{"compound": "monoclinic HfO2", "space_group": "P21/c", "system": "F_O–Ca_Hf, charge 0, spin 1/2, on the O site with 3 Hf at a mean 2.08 Å, about C1 symmetry, nucleus: Ca with 1 F at 2.23 Å and 6 O at 2.25 to 2.38 Å, part of the defect, 2.35 Å from the atom with the most spin", "method": "PBEsol on HSE06 geometries", "remark": "this charge is never the stable one", "Voronoi atomic spin population ρ [electrons]": 0.015}
{"compound": "4H-CSi", "space_group": "P63mc", "system": "O_C–C_Si, 4H polytype, charge +1, spin 1/2, on the hexagonal site of C and the quasi-cubic site of Si, about Cs symmetry, nucleus: Si with 4 C at 1.87 to 1.91 Å, 2.67 Å from the atom with the most spin, mean of 2 alike", "method": "HSE06 hybrid DFT", "Voronoi atomic spin population ρ [electrons]": 0.038, "net s-electron spin within the atom's projector augmented-wave sphere [electrons]": 0.007, "atomic p spin population ρp (PAW sphere) [electrons]": 0.011, "Nd↑ − Nd↓ in the atom's PAW sphere [electrons]": 0.006}